Al (Fm-3m), phosphorus substitutional (PAl), supercell with 108 lattice sites; r2SCAN meta-GGA (remark: so small an offset may be numerical); displacement of P from the ideal lattice site 0.04 Å